{"compound": "e + RuI2(CO)2 → CO + RuI2(CO)+ + 2e (dissociative ionization, gas phase)", "method": "r2SCAN-D4//ωB97X-D3(BJ)", "remark": "not checked against measurements; a ground state's spin is unsure", "thermochemical reaction threshold ΔE(0 K) [eV]": 10.53}
{"compound": "N on O's site in amorphous InGaZnO4", "system": "at an O site originally bonded to Ga at 1.83 Å, Ga at 1.85 Å, Zn at 1.96 Å", "method": "DD-PBE0", "remark": "a learned potential made the glass; not checked against measurements, and a related check on crystals missed; one site in one model", "charge-state transition level (1-/1+) under the CBM [eV]": 1.36, "charge-state transition level (1-/1+) referenced to the VBM [eV]": 2.16}
{"compound": "Al(111) with 3.6 F per nm² on its terrace", "system": "etch step *AlF2 + *F → AlF3(g) (the Al is an adatom, and takes F from the terrace), 1.10 nm² cell", "method": "r2SCAN+rVV10", "r(Al-F) at the TS, bond formed [Å]": 2.76, "r(Al-F) at the TS, bond broken [Å]": 1.70, "lower bound on the imaginary frequency of the transition state [cm⁻¹]": 103}
{"compound": "second transition state in the aqueous cleavage of the Si-O bond of Si(CH3)(OH)2-OSi(OH)3 (a cluster model of a low-k organosilicate) by HF", "system": "3 further explicit waters, etchant at 1 mol/L, associative path; at this point: Si-O breaks and H transfer", "method": "B3LYP-D4/C-PCM", "Si–O(leaving group) distance [Å]": 1.879, "imaginary-mode frequency ν_i (magnitude) [cm⁻¹]": 298}
{"compound": "Mg-substituted wurtzite ZnO (33.3% cation-site substitution)", "system": "stress-free, one quasi-random Zn32Mg16O48 cell", "method": "r2SCAN", "remark": "not checked against measurements", "ε_⊥(0) relative to c at fixed strain": 7.34, "static dielectric constant parallel to c at constant strain, ε_∥^S": 8.32}
{"compound": "H at an interstitial site in amorphous In-Ga-Zn oxide (In:Ga:Zn = 2:2:1 at. ratio)", "system": "mean over O sites bonded to 3 In + 1 Ga", "method": "r2SCAN", "remark": "a learned potential made the glass; not checked against measurements", "relative site energy versus the average O site (q = +1) [eV]": 0.18}
{"compound": "adsorbed HI on Si-terminated NiSi2(111)", "method": "rev-vdW-DF2", "remark": "this method missed its lab check; some starts fell apart, so it may be short-lived", "adsorption energy ΔE_ads (exothermic negative) [eV]": -0.28}
{"compound": "Si(100)-(2×1) with coadsorbed OH and H (one pair per dimer, all OH along one edge of the dimer row)", "system": "band of the N-C stretch of CH2 bonded to C and N (mixed with the N-C stretch of CH3 bonded to N; skeletal bend at Hf bonded to three N and O; one mode per cell) at the reacting site after the step O-H* + Hf(NEtMe)4 → O-Hf(NEtMe)3* + HNEtMe, 1.2 nm² cell", "method": "r2SCAN+rVV10", "remark": "not checked against measurements; this method's intensities are noisy on Si and Ge, and weak ones by twofold or more; the product may have lower forms", "infrared band strength per cell for out-of-plane polarisation [km/mol]": 11}
{"compound": "the gas-phase reaction MgCp(iBu) → MgCp + iBu", "method": "PBE0-D3(BJ)", "remark": "not checked against measurements", "DH_298 (bond dissociation enthalpy) [kJ mol⁻¹]": 239.6, "ΔS(298 K, 1 bar) for the reaction [J/(mol K)]": 167}
{"compound": "iridium", "space_group": "#225", "system": "W_Ir at the unstable stacking fault along the 1/6[11-2] slip path on (111)", "method": "r2SCAN", "remark": "not checked against measurements", "E_seg at the site nearest the fault plane, negative for binding [eV]": 0.052, "E_seg at the most stable site near the fault, negative for binding [eV]": -0.178, "Δγ per 1% of sites (dilute random solution estimate) [mJ/m²]": -5.1}
{"compound": "rutile TiO2 with 2 Pb for Ti and 2 O vacancies in 8 formula units", "system": "lowest arrangement found, stress-free, space group Cm, the ideal rutile cell's axes a ≤ b", "method": "LDA", "remark": "not checked against measurements; the rutile cell is probably only metastable; the rutile cell is partly reconstructed; the cell is polar, so this may be a frozen ferroelectric's response; undoped rutile TiO2 comes out much too soft; includes local shifts around the defects", "ionic polarisation (point-charge model, formal valences) [μC/cm2]": 39.3}
{"compound": "magnesium incorporated at one Si lattice site 1.9 Å beneath the PtSi(011) surface (Si-terminated)", "system": "axes b < a < c", "method": "rev-vdW-DF2", "remark": "this method missed its lab check on pure metals", "substitutional formation energy E_form (Mg supplied by solid magnesium, Si removed to solid silicon) [eV]": 0.06, "ΔE_seg (this site minus the equivalent site at 5.1 Å depth) [eV]": 0.52}
{"compound": "YCoSi2", "space_group": "#63", "system": "r2SCAN structure, axes c < a < b", "method": "LAK", "specific Sharvin conductance, (001) plane [×10¹⁵ S/m²]": 0.744, "specific Sharvin conductance, (100) plane [×10¹⁵ S/m²]": 0.621, "specific Sharvin conductance, (010) plane [×10¹⁵ S/m²]": 0.309, "specific Sharvin conductance, (110) plane [×10¹⁵ S/m²]": 0.611, "specific Sharvin conductance, (101) plane [×10¹⁵ S/m²]": 0.692, "specific Sharvin conductance, (011) plane [×10¹⁵ S/m²]": 0.729}
{"compound": "methylated amorphous SiO2 (a model of SiOCH), with 2.8 Si-CH3 and 1.4 OH per nm²", "system": "reaction Ru(tmm)(CO)3 → Ru(tmm)(CO)2* + CO (Ru(tmm)(CO)3 = tricarbonyl(trimethylenemethane)ruthenium) at a full inhibitor layer of octylphosphonic acid (bound by OctPO3H2 + OH* → PC8H18O3* + H2O; 0.7 per nm²), 1.45 nm² cell, gas at 10 Pa", "method": "transition-state theory on rev-vdW-DF2//r2SCAN+rVV10", "remark": "not checked against measurements; a spectator ligand has slipped on or left its metal; from a constrained structure, not a true saddle; one patch of a glass that a learned potential made; the constraint may raise the top; the slab may have a lower form; the true top may be higher; with estimated vibrations", "base-10 logarithm of the per-site net rate in s⁻¹ at 150 °C, assuming no competing reactions": -24.9, "base-10 logarithm of the per-site net rate in s⁻¹ at 250 °C, assuming no competing reactions": -20.2, "base-10 logarithm of the per-site net rate in s⁻¹ at 350 °C, assuming no competing reactions": -17.1}
{"compound": "HfAl", "space_group": "#63", "system": "V_Hf defect", "method": "PBEsol + dilute-defect thermodynamics", "remark": "the same calculation in r2SCAN missed its lab check on diffusion in compounds", "effective defect formation energy E_f,eff from the local Arrhenius slope of concentration at 300 °C, stoichiometric compound [eV]": 2.94, "apparent activation energy of defect formation at 300 °C for a 0.2 at.% Al excess [eV]": 2.35, "apparent activation energy of defect formation at 300 °C for a 0.2 at.% Hf excess [eV]": 3.53}
{"compound": "rhodium silicide", "space_group": "#62", "system": "Co_Si defect", "method": "PBEsol + defect scattering theory", "remark": "not checked against measurements; only the initial slope, as a whole at.% may add far less", "Δρ_0,avg/c in the dilute limit [μΩ cm per at.%]": 165}
{"compound": "reactant complex of the gas-phase reaction HfCp2Cl2 + SiH(NH2)3 → HfHCp2Cl + SiCl(NH2)3", "system": "singlet; second reactant: a molecular model of a hydride on nitride; surface modeled: silicon nitride", "method": "r2SCAN-D4//ωB97X-D3(BJ)", "remark": "not checked against measurements", "relative enthalpy at 298 K (vs. separated reactants) [kJ mol⁻¹]": -17.2}
{"compound": "4H-silicon carbide", "system": "B_C–F_i, 4H polytype, charge 0, on the C site with 4 Si at 1.89 Å, atom: Si with 1 F at 1.63 Å and 3 C at 1.83 to 1.85 Å, 1.6 Å from the defect", "method": "r2SCAN", "QTAIM atomic charge of Si in the ground state [e]": 2.84, "defect-induced change in the Bader charge on silicon [e]": 0.10}
{"compound": "TiCl4 on the pristine SrO-terminated (001) surface of tetragonal SrTiO3", "system": "coverage 0.83 per nm², intact", "method": "r2SCAN+rVV10", "remark": "the real surface's reconstruction is left out; a bond of the surface opens", "surface deformation energy [eV]": 1.70, "adsorbate deformation energy [eV]": 2.94, "E_int between the deformed adsorbate and surface [eV]": -9.14, "nonlocal correlation contribution to the adsorption energy (dispersion) [eV]": -0.38, "ZPE change on adsorption [eV]": 0.03, "highest harmonic wavenumber of the adsorbate [cm⁻¹]": 866}
{"compound": "Al(dmap)I adsorbed on Al/Ni-terminated NiAl(110)", "system": "dmap: 1-dimethylamino-2-propoxide", "method": "r2SCAN+rVV10//rev-vdW-DF2", "remark": "the same calculation in rev-vdW-DF2 missed its lab check", "formation energy (against Al(s), CH4(g), H2O(g), NH3(g), HI(g) and H2(g)) [eV]": 0.27}
{"compound": "gaseous PO2(OH)", "system": "name: hydroxodioxophosphorus", "method": "ωB97X-D3(BJ)", "shortest center-to-ligand P-O distance [Å]": 1.448, "longest center-to-ligand P–O distance [Å]": 1.576, "min ∠O-P-O [°]": 113, "θ_max(O–P–O) [°]": 134}
{"compound": "amorphous Al2O3 with 7.2 OH per 100 Å² of surface", "system": "reaction O-H* + MoOCl4 → O-MoOCl3* + HCl at a full inhibitor layer of (dimethylamino)trimethylsilane (bound by SiMe3(NMe2) + H* → SiC3H9* + C2H7N; 2.7 per nm²), 1.11 nm² cell", "method": "rev-vdW-DF2//r2SCAN+rVV10", "remark": "not checked against measurements; one patch of a glass that a learned potential made; the slab has a lower form", "apparent activation energy relative to the separated reactants [eV]": 0.77, "activation barrier relative to the adsorbed state [eV]": 1.39, "transition-state energy difference between the inhibited and uninhibited surfaces (inhibited − uninhibited, each at its best site) [eV]": 1.76, "final-state energy with products adsorbed, relative to reactants at infinite separation [eV]": 0.59, "energy of the separated products relative to the separated reactants [eV]": 0.53}
{"compound": "the first transition state in the aqueous cleavage of the Si-O bond of Si(OSiH3)3-OH (a cluster model of SiO2) by HF", "system": "3 further explicit waters, etchant at 1 mol/L, associative path; at this point: Si-F forms and 2 H transfers", "method": "B3LYP-D4/C-PCM", "Si–O(leaving group) distance [Å]": 1.663, "imaginary-mode frequency ν_i (magnitude) [cm⁻¹]": 159, "incipient Si–F bond length [Å]": 2.101, "∠(forming bond, bond to LG) [°]": 81}
{"compound": "aqueous cleavage of the Si-F bond of Si(OH)3-F by water (helped by F⁻)", "system": "3 further explicit waters, etchant at 1 mol/L, associative path", "method": "ωB97M-V/C-PCM//B3LYP-D4", "remark": "this method missed its lab check; the change with temperature is unreliable", "log10 of the reaction rate per bond in 1/s from the Eyring equation at 80 °C with 1 M etchant": 3.3}